DFT results

amorphous SiO2 surface with an OH density of 4.1 nm⁻², (cyclopentadienyl)tris(dimethylamido)hafnium adsorbed on a full inhibitor layer of bis(dimethylamino)dimethylsilane (bound by SiMe2(NMe2)2 + H* → SiC4H12N* + C2H7N; 2.1 per nm²), less one molecule per cell,, cell footprint 1.45 nm² by transition-state theory on HSE06-D3(BJ)//r2SCAN+rVV10 (remark: not checked against measurements; one patch of a glass that a learned potential made; the reference layer relaxed to a lower form; the slab has a lower form; with estimated vibrations) => Arrhenius Ea for molecular desorption at 250 °C 0.84 eV, log10 of the molecular desorption rate constant in s⁻¹ at 150 °C 9.1, log10 of the molecular desorption rate constant in s⁻¹ at 250 °C 11.0, log10 of the molecular desorption rate constant in s⁻¹ at 350 °C 12.3
amorphous Si3N4 film surface with NH2 and NH site densities of 4.3 and 4.3 nm⁻², respectively, trichloro(cyclopentadienyl)hafnium adsorbed, cell footprint 1.16 nm² by transition-state theory on HSE06-D3(BJ)//r2SCAN+rVV10 (remark: not checked against measurements; one patch of a glass that a learned potential made; the slab has a lower form) => Arrhenius Ea for molecular desorption at 250 °C 1.57 eV, log10 of the molecular desorption rate constant in s⁻¹ at 150 °C 1.0, log10 of the molecular desorption rate constant in s⁻¹ at 250 °C 4.6, log10 of the molecular desorption rate constant in s⁻¹ at 350 °C 7.0, log10 of the molecular desorption rate constant in s⁻¹ at 450 °C 8.7
W (110), bare, Mo(CO)6 adsorbed on a full inhibitor layer of ethanethiol (bound by EtSH → C2H5S* + ½ H2; 6.1 per nm²), less one molecule per cell,, cell footprint 1.48 nm² by transition-state theory on r2SCAN+rVV10 (remark: not checked against measurements; with estimated vibrations) => Arrhenius Ea for molecular desorption at 250 °C 0.37 eV, log10 of the prefactor of molecular desorption in s⁻¹ at 250 °C 16.4, log10 of the molecular desorption rate constant in s⁻¹ at 150 °C 12.0, log10 of the molecular desorption rate constant in s⁻¹ at 250 °C 12.8